Simulation summary

According to DFT (PBEsol), a neutral Ga-on-Pt antisite in BaPtZnGa in R3m (32-atom cell) has a mean outward NN displacement Δr around the defect of 0.004 angstrom and a maximum host-atom displacement of 0.186 angstrom. According to HSE06@PBE, MgCd2ZnTe4 in Cm has a theoretical minimum direct band gap of 1.728 eV. According to DFT (r2SCAN), a (11-20) slab of CoCu in P-6m2 (slab thickness = 6.1 Å) has a theoretical energy band gap of 0.00 eV. According to DFT (LDA), a (100) slab of Pb5S2Se2Te in I4mm (slab thickness = 8.6 Å) has a theoretical energy band gap of 0.69 eV. According to revPBE, a (11-20) slab of AuAgI2 in R3m (slab thickness = 9.1 Å) (remark: doubtful: the cells may differ in a second way, such as a distortion that only some of them made, so their differences needn't come from the stated change) has an ionization potential of 5.63 eV. According to PW91, a (100) slab of SiGe in I-4m2 (H-terminated 3.9 Å slab) has an ionization potential of 4.96 eV. According to DFT (r2SCAN), a H_i^0 center in D022 titanium trialuminide in I4/mmm (supercell size: 36 atoms) has a near-Fermi-level density of states (DOS, window half-width ≈ 0.4 eV) of 0.370 states/eV per atom. At the r²SCAN+rVV10 level, a Fe_Co^0 center in Fe3CoB2 in Fmm2 (in-plane biaxial strain of +1.6%, (010)-oriented ({110} in the tetragonal setting), supercell size 24 atoms) shows a near-Fermi-level density of states (DOS, window half-width ≈ 0.4 eV) of 0.532 states/eV per atom, a spin polarization near the Fermi level of -39.96 %, a M_tot per cell of 32.51 μ_B and a maximum site-projected spin moment of 2.327 μ_B. According to DFT (LDA), a (11-20) slab of Pb3C2Ge in P3m1 (slab thickness = 4.0 Å) has an electron affinity of 4.33 eV. At the r²SCAN+rVV10 level, BiSbSeTe2 in P1 shows a theoretical widest band gap in the vicinity of the Fermi level of 0.456 eV and a theoretical occupied-unoccupied gap of 0.456 eV. At the r²SCAN+D3(BJ) level, alpha-cristobalite silica in P43212 (remark: doubtful: it includes the strain energy of another functional's geometry) shows a ΔHf of -3.06 eV atom⁻¹. Measurements on SiO2 (P43212) find a formation enthalpy of -907.6 kJ/mol (α-cristobalite, 298.15 K). According to PBE+D3(BJ), a Sb_Se center (site 4 of 4) in SnSSe in Cm (substituted fraction x = 1/8) has a ΔE_sub of 1.56 eV. At the WC level, the (100) surface of γ-P3N5 in Imm2 (6.5 Å film) (remark: doubtful: it includes the strain energy of another functional's geometry) shows a surface energy γ of 3.61 J/m^2. According to DFT (PBE), Rh3CuPd2 in P-62m has a ρ of 11.32 g/cm^3, a mean nearest-neighbor separation of 2.691 angstrom, a lattice parameter a of 4.700 angstrom, a c-axis length of 4.486 angstrom, a mean Cu–neighbor distance (12 nearest neighbors) of 2.718 angstrom and a mean Pd–neighbor distance (12 nearest neighbors) of 2.729 angstrom. At the DFT (PBE) level, a (110) slab of PtNiSi2 in P4mm (slab thickness = 9.2 Å) (remark: doubtful: it includes the strain energy of another functional's geometry) shows a surface energy γ of 0.75 J/m^2. According to rVV10, a 2D sheet of PbGeSi6C6Sn2 in Pm (number of layers: 1) has a near-Fermi-level density of states (DOS, window half-width ≈ 0.2 eV) of 0.163 states/eV per atom. At the DFT (LDA) level, a neutral Sn vacancy in SnSi7 in R3 (32-atom cell) (remark: doubtful) shows a M_tot per cell of 0.000 μ_B. At the DFT (PBEsol) level, a P_Se center in a sheet of FeSe (iron selenide) (5.56% P doping) (remark: doubtful) shows a work function of 4.40 eV. According to HSE06@PBE, a 2D sheet of CdP2SnS6 in R-3 (3-layer slab) has an ionization potential of 5.97 eV. According to PET-OMAD-S (machine-learned potential), a (10-10) slab of MoSiC2 in P63mc (slab thickness = 13.4 Å) has a surface energy γ of 1.72 J/m^2. According to DFT (PBEsol), a F_O center in rutile germanium dioxide (substituted fraction x = 1/16) has a ΔE_sub of 0.97 eV. According to DFT (PBEsol), BaCaF4 in R-3m has a volume of 16.5 Å³ per atom. At the DFT (PBEsol) level, GaAlNAs in P3m1 shows a lattice parameter a of 3.563 angstrom and a c-axis length of 5.996 angstrom. According to DFT (PBEsol), a Sb_Zn^0 center in chalcopyrite zinc tin antimonide (supercell size: 32 atoms) (remark: doubtful) has a M_tot per cell of 0.272 μ_B and a maximum site-projected spin moment of 0.022 μ_B. According to DFT (r2SCAN), HfMoAs2 in Imm2 has a near-Fermi-level density of states (DOS, window half-width ≈ 0.2 eV) of 0.171 states/eV per atom and an average Fermi velocity of 3.286 10⁵ m/s. At the DFT (PBE) level, Ge substituting for Si (site 1 of 4) in TiPt3Si4 in Pm (1 in 16) shows a near-Fermi-level density of states (DOS, window half-width ≈ 0.4 eV) of 0.506 states/eV per atom. At the vdW-DF2 level, a (100) slab of IrPtGeSi in Pmn21 (slab thickness = 7.2 Å) shows a work function of 4.83 eV. At the DFT (LDA) level, a Hf_Zr center (site 2 of 2) in Zr2GeSiO8 in I-4 (substituted fraction x = 1/4) shows a lattice parameter a of 4.766 angstrom, a c-axis length of 10.38 angstrom, an average bond length at the dopant site (8 nearest neighbors) of 2.173 angstrom and a relative change in volume per atom of -0.351 %. At the PET-OMat-S (machine-learned potential) level, a (11-20) slab of Li2ZnSi3 in P3m1 (slab thickness = 6.1 Å) shows a surface energy γ of 0.80 J/m^2. At the DFT (PBE) level, a (10-11) slab of CaAl2Si2-type BaCd2As2 in P-3m1 (slab thickness = 3.5 Å) shows an electron affinity of 3.03 eV. At the mBJ level, a V_Cs^0 center in rock-salt cesium chloride in Fm-3m (supercell size: 32 atoms) shows a maximum site-projected spin moment of 0.142 μ_B. At the DFT (PBE) level, a neutral Pd vacancy in HfPdSi in Pnma (24-atom cell) shows a mean outward NN displacement Δr around the defect of -0.035 angstrom and a maximum host-atom displacement of 0.096 angstrom.